Calculated properties

Rb3V3O8 (P-3m1) was studied in HSE06, where its highest V on-site moment magnitude within atom-centered spheres equals 1.53 μB. Within r2SCAN, BiNiSe (P213) is found to have a ratio of absorption cross-section to particle volume for a small sphere suspended in water at wavelengths of 400 to 700 nm of 12 μm²/μm³ and a ratio of absorption cross-section to particle volume for a small sphere suspended in water at wavelengths of 700 to 1350 nm of 4.3 μm²/μm³.